In4PAsSb2 in Ama2; vdW-DF2 (remark: doubtful: it includes the strain energy of another functional's geometry); energy relative to the I-42m order: 1.696 meV/atom
AgCo4MnSe8 in F-43m; sX-LDA; largest spin moment on one atom: 4.553 μB
MgHfNi4 in F-43m; BEEF-vdW; bulk modulus: 150 GPa
SiO2 in I41/amd; HSE06 hybrid DFT; calculated band gap: 8.47 eV [observed: SiO2 (amorphous, fused silica): band gap = 9.0 eV (298 K)]